Computed values

Ag2NpBr5 (P1, #1) / r²SCAN+rVV10 / atomic volume: 29.5 Å³ per atom
Rb2Fe(SO4)2·6H2O Tutton salt / r²SCAN+U / atomic volume: 11.1 Å³ per atom